Computed values

formula & symmetry & system & theory & net p-electron spin within the atom's projector augmented-wave sphere [electrons] \\
\hline
monoclinic HfO2 & P21/c & Ca on Hf's site next to a vacancy of O, charge -1, spin 1/2, on the O site with 3 Hf at a mean 2.08 Å, about C1 symmetry, nucleus: O with 3 Hf at 2.09 to 2.22 Å and 1 Ca at 2.33 Å, 4.52 Å from the atom with the most spin & HSE06 & 0.011 \\
m-ZrO$_{2}$ & - & Ta–Y defect pair (TaZr–YZr), charge +1, spin 1/2, about C1 symmetry, nucleus: O with 1 Ta at 1.91 Å, 1 Zr at 2.22 Å and 1 Y at 2.23 Å, 2.86 Å from the atom with the most spin & HSE06 & 0.023 \\